Calculated properties

With r2SCAN, we obtain for O1 Sc2 Se2 (C2/m) (at T = 600 K) a median mean free path (MFP) of heat-conducting phonons of 16 nm, a thermal-conductivity-weighted median phonon group velocity of 2.6 km s⁻¹ and a median relaxation time of heat-carrying phonons of 5.3 ps.